Computed values

| Formula | Symmetry | Case | Method | Remark | Result |
|---|---|---|---|---|---|
| Cd3BiPAs2 | P-6m2, no. 187 | - | MACE-MPA-0 (machine-learned potential) | without LO-TO splitting | maximum zone-center phonon frequency (no LO-TO splitting) 242 1/cm |
| In2BSbAs2 | Imm2, no. 44 | - | DFT (LDA) | - | volume 24.0 Å^3/atom |
| Sr2NbZrO6 | P4/mmm | at 15 GPa | PET-OMat-S (machine-learned potential) | - | volume 13.0 Å^3/atom |
| TaWN2 | P3m1, no. 156 | ε_biax = +1.6% in the (0001) plane | r2SCAN+rVV10 | - | mean density of states in a window of roughly ±0.2 eV centred on EF 0.580 states/eV per atom |
| Ni4GeSi3 | Pm | -1.5% biaxial strain in the (001) plane | DFT-PBE | - | length of lattice vector a 5.178 angstrom; lattice parameter b 3.314 angstrom; unit-cell parameter c 5.781 angstrom; density 6.555 g/cm3; mean nearest-neighbour distance 2.293 angstrom; shortest Ni–neighbor distance in the first coordination shell 2.272 angstrom |
| HgAg3 | Pm-3m | - | DFT-PBEsol | - | mean density of states in a window of roughly ±0.2 eV centred on EF 0.252 states/eV per atom; average electron speed at the Fermi level 13.26 10⁵ m/s |
| 2H-SiGe | - | - | vdW-DF-cx | - | volume 21.7 Å^3/atom |
| Sn2SSe | P4/mmm | -1.6% uniaxial strain along [100] | WC | - | lowest zone-center optical phonon frequency (negative if imaginary) -52.87 1/cm |
| WSSe | - | sheet, -1.5% biaxial strain in its plane | DFT-PBEsol | - | strain energy Es 7.653 meV/atom; avg. in-plane σ2D (tension > 0) -2.699 N/m |
| WHfTe4 | - | 2D sheet | DFT (r2SCAN) | doubtful: it includes the strain energy of another functional's geometry | E_form -0.37 eV/atom |
| Sc2GaN3 | P-3m1, no. 164 | in the Sc2InN3 lattice | DFT-PBE | - | second-order elastic constant C11 283.3 GPa; second-order elastic constant C12 79.21 GPa; second-order elastic constant C13 27.74 GPa; second-order elastic constant C33 320.7 GPa; second-order elastic constant C44 36.96 GPa |
| CaMn4O8 | R-3m, no. 166 | - | DFT-PBEsol | - | mean density of states in a window of roughly ±0.4 eV centred on EF 0.389 states/eV per atom; spin polarisation in the vicinity of the Fermi level -99.10 %; maximum site-projected spin moment 2.398 μ_B |